Compound, System, Theory, Remark, "Trap energy ET − EV for the +1/0 transition, with respect to the a-In2O3 valence band [eV]"
O vacancy in the vicinity of the a-In2O3/a-HfO2 interface, "depth in a-In2O3 = 0.6 Å, relative to interface 1", HISS, one site in one model; a metastable level in HSE06; the glass itself may hold the carrier; the same calculation in HSE06 missed its lab check, 2.45